DFT results

According to r²SCAN, Ru_Si at the 90° Shockley partial in Si (Fd-3m) (Burgers vector 1/6⟨112⟩, line along ⟨110⟩, glide plane (111), core structure: glide set, with the single-period reconstruction, one defect per 15.4 Å of line) has a distance from Ru to its nearest atom (at the core, charge 0) of 2.23 Å, a Löwdin charge of Ru (at the core, charge 0) of 0.15 e, a distance of its best site from the core's centre (charge 0) of 1.7 Å and an excess Voronoi volume of its best site in the clean core (charge 0) of 1.1 %.
At the r²SCAN level, an extra Ru atom in amorphous Sc2O3 (charge 0, mean over cells' lowest sites) (remark: this method missed its lab check; a learned potential made the glass) shows a distance from Ru to its nearest atom of 2.08 Å.